Compound  Case  Theory  Remark  Result
SiF₂I₂ adsorbate on a Mo/Si-terminated (110) slab of tetragonal MoSi₂  -  rev-vdW-DF2  -  shortest adsorbate-surface Si-Si bond length 2.48 Å; closest F(ads)–Mo(surf) contact 2.38 Å; closest I(ads)–Mo(surf) contact 2.84 Å; longest intra-adsorbate F-Si bond length 1.71 Å; d(Si–I) in the adsorbate 2.77 Å
SiH2CH3 adsorbed on Si-terminated tetragonal WSi2(112) precovered with 16.9 F per nm²  1.24 nm² cell  rev-vdW-DF2  the surface itself rearranges; the layer rearranges into a lower form than its reference; the layer has a lower arrangement that the search missed; may include a further rebuilding of the surface  shortest adsorbate-surface Si-Si bond length 2.44 Å; d(C–H) in the adsorbate 1.10 Å; d(C–Si) in the adsorbate 1.87 Å; d(Si–H) in the adsorbate 1.49 Å